Calculated properties

Compound & Symmetry & Case & Theory & Remark & Result \\
\hline
the reaction CCCC* → 2 C2* on Al/Rh-terminated RhAl(110) & - & - & rev-vdW-DF2 & this method missed its lab check & E$_{TS}$ − E$_{IS}$, with the adsorbed reactant as initial state 1.29 eV \\
the reaction 5 TaF5(g) + 25/4 N2H4(g) → Ta5N6(s) + 13/4 N2(g) + 25 HF(g) & - & - & r²SCAN+rVV10//rev-vdW-DF2 & this method missed its lab check, putting depositions too far uphill & electronic contribution to the reaction energy 12.63 eV; ΔG at 200 °C with each gas at 1 bar 1.08 eV; ΔG at 300 °C with each gas at 1 bar -1.02 eV; ΔG at 400 °C with each gas at 1 bar -3.16 eV \\
amorphous In-Ga-O with In:Ga = 1:1 & - & In atom (neighbours O at 2.08, 2.08, 2.09, 2.10 and 2.26 Å; nearest metal Ga at 3.29 Å; 6.06 Å from the defect) at an O vacancy holding one H (charge 0; as H on metal; the missing O was bonded to 2 In and 1 Ga; nearest metals Ga at 1.8 Å, In at 2.3 Å, In at 2.6 Å, In at 3.7 Å and In at 3.7 Å) & HSE06 on r²SCAN geometries & a learned potential made the glass; it may ionize in a larger cell; this form is never the stable one in HSE06 & N$_s$↑ − N$_s$↓ in the atom's PAW sphere 0.003 electrons; atomic p spin population (PAW sphere) 0.001 electrons; atomic d spin population ρ$_d$ within the PAW radius 0.000 electrons \\
ionizing electron–Ag(NH$_3$) collision yielding NH$_3$⁺ + Ag + 2e in the gas phase & - & - & ωB97M-V//ωB97X-D3(BJ) & not checked against measurements & thermochemical threshold E$_{th}$(0 K) 10.36 eV \\
4H-SiC & P6$_3$mc, hexagonal & hydrogen–chlorine defect pair (H$_{\mathrm{i}}$–Cl$_{\mathrm{C}}$), 4H polytype, charge +1, spin 1/2, on the quasi-cubic site of C, about C1 symmetry, nucleus: Si with 3 C at 1.83 Å, 1 Cl at 2.51 Å and 2 Si at 2.61 to 2.62 Å, with the most spin & DD-PBE0 on HSE06 geometries & - & ∫(ρ↑ − ρ↓) dV over the atom's Voronoi cell 0.330 electrons \\
cubic InAs & F$\bar{4}$3m, cubic & interstitial nitrogen (N$_{\mathrm{i}}$) & DD-RSH-CAM & - & nearest-neighbour N–As distance, charge state +1 1.77 Å; nearest-neighbour N–As distance, charge state 0 1.77 Å \\
gas-phase dissociative electron attachment e⁻ + InMe(NMe2) → In(NMe2)⁻ + CH3 & - & - & ωB97M-V//ωB97X-D3(BJ) & not checked against measurements & thermochemical threshold E$_{th}$(0 K) 0.70 eV \\
GaInZnO$_4$ & R3m, rhombohedral & substitutional calcium on the indium site (Ca$_{\mathrm{In}}$), ordered model, charge -1, no free-carrier scattering, 1e20 defects/cm³, averaged over directions & r²SCAN + T-matrix and Boltzmann transport & this method missed its lab check on dopants that give free carriers; the defect's scattering is probably a little low; the real, disordered material conducts heat much less well & lattice contribution to the thermal conductivity at 200 K 38.7 W/m-K; lattice contribution to the thermal conductivity at 400 K 16.3 W/m-K; lattice contribution to the thermal conductivity at 600 K 10.4 W/m-K \\
gas-phase reaction Al(CH3CH(CH3)O)(CH3)2 + B(OH)(OSiH3)2 → Al(OB(OSiH3)2)(CH3)2 + CH3CH(CH3)OH & - & second reactant: a molecular model of boron's hydroxyl; surface modeled: silica & collision-limit rate theory on ωB97M-V//ωB97X-D3(BJ) & not checked against measurements; no saddle was found, and the real rate may be far lower; the pair has a much lower bound form, so the molecule may stay on the site instead; the new group bends back onto the metal, which a surface may not allow & upper bound on log10(k$_∞$/cm³ molecule⁻¹ s⁻¹) at 100 °C -9.6; upper bound on log10(k$_∞$/cm³ molecule⁻¹ s⁻¹) at 200 °C -9.6; upper bound on log10(k$_∞$/cm³ molecule⁻¹ s⁻¹) at 300 °C -9.6; upper bound on log10(k$_∞$/cm³ molecule⁻¹ s⁻¹) at 400 °C -9.6 \\
β-Ga2O3 & C2/m & N on O's site next to interstitial Ga, charge +2, on the Ga site with 4 O at 1.84 to 1.87 Å and the O site with 3 Ga at 1.84 to 1.94 Å, atom: O with 4 Ga at 1.89 to 2.07 Å, 2.0 Å from the defect & DFT-r2SCAN & - & ground-state q$_{Bader}$(O) -1.30 e; Bader charge difference Δq of O (defective minus pristine crystal) 0.00 e \\
gas-phase oxidative addition CoCp(CO) + HCl → CoHCpCl(CO) & - & - & PW6B95-D3(BJ)//ωB97X-D3(BJ) & the same calculation in ωB97M-V missed its lab check on transition metals' reaction enthalpies; a species has a lower, rearranged form & Δ$_r$H(298 K) -40.8 kJ mol⁻¹ \\
amorphous Ta$_2$O$_5$ film surface with an areal OH density of 4.7/nm² & - & reaction MoF6 → MoF5* + F* (with one of the surface's O pulled off it and onto the Mo in the product's settled form), 1.27 nm² cell & HSE06-D3(BJ)//r²SCAN+rVV10 & not checked against measurements; one patch of a glass that a learned potential made; the slab has a lower form & ΔE, separated reactants → adsorbed products, annealed surface -2.11 eV \\
Hf$_{0.5}$Zr$_{0.5}$O$_2$ (Pca2₁) doped with Ce at 9.38% of the cation sublattice & - & stress-free, one quasi-random Zr15Hf14Ce3O64 cell, uniform polarization reversal with oxygen crossing the cation planes, through Pbcm & r²SCAN+rVV10 & not checked against measurements & energy barrier for polarization reversal 144.7 meV per formula unit; reaction energy of polarization switching, E$_{final}$ − E$_{initial}$, without dopant rearrangement 0.0 meV per formula unit; ½ΔP on switching, c-axis component 69.8 μC/cm2 \\
fivefold site on the (01$\bar{1}$2) surface of GaF$_3$ & - & reaction Ga(NMe2)2* + F* → Ga vacancy + GaF(NMe2)2(g) at a top Ga atom (originally bonded to 5 F), 2.01 nm² cell & HSE06-D3(BJ)//r²SCAN+rVV10 & not checked against measurements; a state may be metastable & energy required for desorption of the etch product 4.13 eV \\
monoclinic HfO2 & P21/c & interstitial H next to interstitial N, net spin 0 μB at charge +2 and 1 μB at charge +1, in a metastable form at charge +2 & DD-r²SCAN & a lower electronic state was found; one charge is never the lowest (negative U); one vibration describes it poorly; such values missed their lab check & Huang–Rhys factor for lattice relaxation after the charge-state change +1 → +2, evaluated in charge state +2 35; effective phonon energy at charge +2, +2/+1 configuration coordinate 62 meV; effective phonon energy at charge +1, +2/+1 configuration coordinate 32 meV \\
Pt(111) + 0.9 F nm⁻² (terrace) & - & etch step *PtF + *F → PtF2(g) (the Pt is an adatom, and takes F from the terrace), 1.07 nm² cell & r²SCAN+rVV10 & its electronic state is in doubt & transition-state Bader charge of the reacting F atom -0.57 e \\